tetragonal CuHf4Ir (P4/mmm) / r2SCAN / unscreened plasma energy of free electrons: 3.52 eV / least unscreened plasma energy over polarisations: 2.41 eV / lowest plasmon: 16.78 eV / sunlight absorbed by an opaque piece: 42 % / daylight through a 10 nm film: 24 % / width of hyperbolic range: 0.00 eV
monoclinic CeCs2PbSe4 (P2/m) / r²SCAN+rVV10 shifted to the HSE06 gap / refractive index at 589 nm (along a): 2.57 / refractive index at 589 nm (perpendicular to the ab plane): 2.59 / refractive index at 589 nm (along b): 2.84